1. beta-Ga$_{2}$O$_{3}$ [C2/m, #12], $\mathrm{Be_{Ga}}$-$\mathrm{H_{i}}$, charge +1, spin 1/2, on the Ga site with 4 O at a mean 1.84 Å, about C1 symmetry, nucleus: Ga with 6 O at 1.91 to 2.11 Å, 2.11 Å from the atom with the most spin: r²SCAN on HSE06 geometries e²qQ/h for ⁶⁹Ga 13.8 MHz, local spin population from Voronoi analysis -0.006 electrons